{"compound": "5-layer stack of MoS2 in AbA BcB AbA BaB CbC stacking", "system": "bottom-up stacking notation, uppercase anions", "method": "r2SCAN+rVV10", "remark": "not checked against measurements", "conduction band edge at K with respect to the vacuum level above the slab [eV]": -4.383, "wavefunction weight on layer 1 from the bottom at the conduction band edge Ec [%]": 0.00, "wavefunction weight on layer 2 from the bottom at the conduction band edge Ec [%]": 0.00, "wavefunction weight on layer 3 from the bottom at the conduction band edge Ec [%]": 0.00, "wavefunction weight on layer 4 from the bottom at the conduction band edge Ec [%]": 0.00, "wavefunction weight on layer 5 from the bottom at the conduction band edge Ec [%]": 100}
{"compound": "beta-Si3N4", "system": "Mg atom occupying a Si lattice site, q = -2, defect density 1×10²⁰ cm⁻³, without phonon-carrier scattering, orientational average", "method": "HSE06 (partly with r2SCAN force constants) + T-matrix and Boltzmann transport", "remark": "the same calculation in r2SCAN missed its lab check on dopants that give free carriers; the defect's scattering is probably a little low; this method makes the pure crystal's conductivity far too high", "kL (T = 300 K, boundary scattering length 20 nm) [W/mK]": 18.0, "kL (T = 300 K, boundary scattering length 100 nm) [W/mK]": 35.7, "kL (T = 300 K, boundary scattering length 1000 nm) [W/mK]": 67.3}
{"compound": "Al(CH3)3Cl on Al-terminated RuAl(100)", "method": "rev-vdW-DF2", "remark": "an adsorbate has partly split", "net Bader charge of the adsorbate [e]": -1.14, "ΔWF on adsorption, 1.07 nm² per adsorbate [eV]": 0.29, "largest harmonic frequency of the adsorbed species [1/cm]": 3002}
{"compound": "InGaZnO4 quenched into the amorphous state at 270 K ps⁻¹", "system": "O atom (bonded to 3 In and 1 Zn; 3.56 Å from the defect) at interstitial H (charge -1; as a hydroxyl; nearest metals In at 2.7 Å, In at 2.8 Å, Ga at 3.2 Å, In at 3.5 Å and Zn at 3.5 Å)", "method": "HSE06 on r2SCAN geometries", "remark": "such values missed their lab check; a learned potential made the glass; it may ionize in a larger cell; metals trap two of the electrons, and in HSE06 such forms are almost never as stable as charge +1", "¹⁷O quadrupole coupling C_Q (eQV_zz/h) [MHz]": -2.42}
{"compound": "CH3I adsorbed on Cu(111)", "method": "r2SCAN+rVV10//rev-vdW-DF2", "remark": "the same calculation in rev-vdW-DF2 missed its lab check", "adsorption energy E_ads (negative = bound) [eV]": -0.76, "formation energy relative to CH4(g), HI(g) and H2(g) [eV]": -0.03}
{"compound": "gaseous AlCl2(PH3)⁻", "system": "in loosely held pieces, anion of: dichloro(phosphine)aluminium", "method": "ωB97M-V//ωB97X-D3(BJ)", "ground-state 2S + 1 value": 1}
{"compound": "antipolar orthorhombic (Pbca) Hf0.5Zr0.5O2 with Ga on 6.25% of the cation sites and Ta on 6.25% of the cation sites", "system": "stress-free, one quasi-random Hf14Zr14Ga2Ta2O64 cell", "method": "PBEsol", "remark": "not checked against measurements", "E − E_Pca2_1 [meV per formula unit]": 0.7}
{"compound": "TiN(100) (clean surface)", "system": "tetrakis(dimethylamido)hafnium adsorbed on a full inhibitor layer of butanethiol (bound by BuSH → C4H9S* + ½ H2; 5.6 per nm²), less one molecule per cell,, 1.78 nm² periodic slab model", "method": "transition-state theory on optB88-vdW//r2SCAN+rVV10", "remark": "not checked against measurements; its electronic state is in doubt; the reference layer relaxed to a lower form; with estimated vibrations", "log10[k_des,mol (s⁻¹)] at 150 °C": 10.4, "log10[k_des,mol (s⁻¹)] at 250 °C": 12.1}
{"compound": "amorphous multicomponent oxide with In, Ga and Zn cations in a mole ratio of 1:2:1", "system": "O atom (bonded to 2 In and 1 Ga at 1.90 to 2.25 Å), quenched sample no. 3, free of defects", "method": "r2SCAN", "remark": "such values missed their lab check; a learned potential made the glass", "¹⁷O quadrupole coupling C_Q (eQV_zz/h) [MHz]": 4.81, "asymmetry ηQ of the quadrupole coupling tensor": 0.37}
{"compound": "gaseous Li(MeCp)", "system": "name: (methylcyclopentadienyl)lithium", "method": "CCSD(T)//ωB97X-D3(BJ)", "remark": "not checked against measurements", "VIE [eV]": 7.72, "adiabatic ionization potential [eV]": 7.30}
{"compound": "C", "space_group": "Fd-3m", "system": "Cu on C's site, charge +1, spin 1, about C3v symmetry, nucleus: C with 4 C at 1.49 to 1.56 Å, 2.57 Å from the atom with the most spin, mean of 6 alike", "method": "HSE06", "¹³C hyperfine tensor eigenvalue with the smallest absolute value [MHz]": -2.77, "¹³C hyperfine tensor eigenvalue with the second-largest absolute value [MHz]": -6.07, "¹³C hyperfine principal value Azz (largest in magnitude) [MHz]": -7.20, "core polarisation term of the ¹³C isotropic HFCC [MHz]": -0.18}
{"compound": "ZnTe", "space_group": "No. 216", "system": "30-degree Shockley partial, dislocation with b = 1/6⟨112⟩ lying along ⟨110⟩ in the (111) slip plane, lowest-lying core structure located, periodic dipole model, 21 Å between cores", "method": "r2SCAN", "remark": "not checked against measurements", "lower end of the bond-angle range at the Zn core [degrees]": 93, "max. bond angle, Zn dislocation core [degrees]": 125, "lower bound of the signed atomic volume change (Voronoi, vs. bulk) at the zinc core [%]": -2.4, "max[(V_Voronoi − V_bulk)/V_bulk] over atoms at the Zn core [%]": 14.9}